Calculated properties

HSE06-D3(BJ)//r²SCAN+rVV10 predicts that the reaction O-H* + AlMe2(OiPr) → O-AlMe2* + iPrOH (AlMe2(OiPr) = isopropoxodimethylaluminium) at a full inhibitor layer of acetic acid (bound by AcOH + OH* → C2H3O2* + H2O; 3.4 per nm²), less one molecule per cell, on amorphous SiO₂ with 4.1×10¹⁴ OH/cm² (supercell area of 1.45 nm²) (remark: not checked against measurements; one patch of a glass that a learned potential made; the slab has a lower form) has a transition-state energy (relative to the separated reactants) of -1.06 eV, an activation barrier (from the adsorbed state) of 0.33 eV, a reaction energy (from the separated reactants to the adsorbed products) of -1.94 eV and a reaction energy (from the separated reactants to the separated products) of -0.87 eV.